RuRh5 (space group C2/m), (100) surface, 17.0 Å film
functional: PBEsol
density of states N(E) averaged over approximately E<sub>F</sub> ± 0.2 eV: 1.194 states/eV per atom

α-MoSi<sub>2</sub> (001) (space group #139), thickness t = 7.8 Å
functional: PBEsol
density of states N(E) averaged over approximately E<sub>F</sub> ± 0.2 eV: 0.513 states/eV per atom

NbW2Mo (space group Imm2), (010) surface, 4.5 Å film
functional: rev-vdW-DF2
density of states N(E) averaged over approximately E<sub>F</sub> ± 0.2 eV: 1.245 states/eV per atom

NaBi (space group P4/mmm), (101) surface, 16.9 Å film
functional: r2SCAN+rVV10
remark: doubtful
density of states N(E) averaged over approximately E<sub>F</sub> ± 0.2 eV: 0.379 states/eV per atom

gamma-TiCu (101) (space group #129), thickness t = 8.3 Å
functional: PBEsol
density of states N(E) averaged over approximately E<sub>F</sub> ± 0.2 eV: 1.000 states/eV per atom

rhombohedral CuGaTe<sub>2</sub> (space group #166)
functional: rSCAN
density of states N(E) averaged over approximately E<sub>F</sub> ± 0.2 eV: 0.585 states/eV per atom
⟨v<sub>F</sub>⟩: 6.943 10⁵ m/s

tetragonal WNi (space group #123)
functional: r2SCAN
density of states N(E) averaged over approximately E<sub>F</sub> ± 0.2 eV: 0.836 states/eV per atom
⟨v<sub>F</sub>⟩: 4.357 10⁵ m/s

trigonal TiSTe (space group #156), 2D slab, 1 monolayer
functional: LDA
density of states N(E) averaged over approximately E<sub>F</sub> ± 0.2 eV: 0.459 states/eV per atom

rhombohedral RuPdSi<sub>4</sub> (space group #166)
functional: PBEsol
density of states N(E) averaged over approximately E<sub>F</sub> ± 0.2 eV: 0.343 states/eV per atom

orthorhombic TiNiSi<sub>2</sub> (100) (space group #31), thickness t = 3.8 Å
functional: PBE
density of states N(E) averaged over approximately E<sub>F</sub> ± 0.2 eV: 0.607 states/eV per atom

orthorhombic Pd<sub>2</sub>InSb (100) (space group #31), thickness t = 7.9 Å
functional: PBE
density of states N(E) averaged over approximately E<sub>F</sub> ± 0.2 eV: 0.380 states/eV per atom

monoclinic RuNiGe<sub>2</sub> (001) (space group #4), thickness t = 4.7 Å
functional: r2SCAN
remark: doubtful
density of states N(E) averaged over approximately E<sub>F</sub> ± 0.2 eV: 0.402 states/eV per atom

hcp Ir (10-10), thickness t = 14.1 Å
functional: PBEsol
density of states N(E) averaged over approximately E<sub>F</sub> ± 0.2 eV: 1.283 states/eV per atom

VSi<sub>2</sub>, film with its surfaces parallel to the (0001) planes, thickness ~8 Å, Nb replacing the outermost V atoms
functional: revPBE
density of states N(E) averaged over approximately E<sub>F</sub> ± 0.2 eV: 0.746 states/eV per atom

RhPbBi (space group Ima2), (010) surface, 13.4 Å film
functional: PBEsol
density of states N(E) averaged over approximately E<sub>F</sub> ± 0.2 eV: 0.566 states/eV per atom

rhombohedral FePd (space group #166)
functional: PBE
density of states N(E) averaged over approximately E<sub>F</sub> ± 0.2 eV: 0.922 states/eV per atom
⟨v<sub>F</sub>⟩: 3.719 10⁵ m/s
near-E<sub>F</sub> spin polarization: -68.79 %
polycrystalline shear modulus in the Voigt-Reuss-Hill approximation: 63.92 GPa
Hill Young's modulus E<sub>H</sub>: 169.8 GPa
C<sub>11</sub>: 255.6 GPa

HfTiGe2Si2 (space group C2)
functional: PW91
density of states N(E) averaged over approximately E<sub>F</sub> ± 0.2 eV: 0.340 states/eV per atom

rutile VO<sub>2</sub> (100) (space group #136), thickness t = 6.9 Å
functional: LDA
remark: doubtful
density of states N(E) averaged over approximately E<sub>F</sub> ± 0.2 eV: 0.867 states/eV per atom

L12 TaIr<sub>3</sub> (space group #221)
functional: PBE
density of states N(E) averaged over approximately E<sub>F</sub> ± 0.2 eV: 0.372 states/eV per atom
⟨v<sub>F</sub>⟩: 5.932 10⁵ m/s

monoclinic SbGaSe<sub>2</sub>Te (space group #8)
functional: vdW-DF2
remark: doubtful
density of states N(E) averaged over approximately E<sub>F</sub> ± 0.2 eV: 0.164 states/eV per atom

AgCuAl, film with its surfaces parallel to the (100) planes, thickness ~8 Å, Ni replacing the outermost Ag atoms
functional: LDA
remark: doubtful
density of states N(E) averaged over approximately E<sub>F</sub> ± 0.2 eV: 0.404 states/eV per atom

tetragonal TiMoN (space group #109)
functional: PBEsol
density of states N(E) averaged over approximately E<sub>F</sub> ± 0.2 eV: 0.832 states/eV per atom

NbW2S3Se3 (space group Cm)
functional: PBE+D3(BJ)
density of states N(E) averaged over approximately E<sub>F</sub> ± 0.2 eV: 0.352 states/eV per atom

monoclinic TaWS<sub>2</sub>Se<sub>2</sub> (space group #8), 2D slab, 2-layer-thick film
functional: LDA
density of states N(E) averaged over approximately E<sub>F</sub> ± 0.2 eV: 0.537 states/eV per atom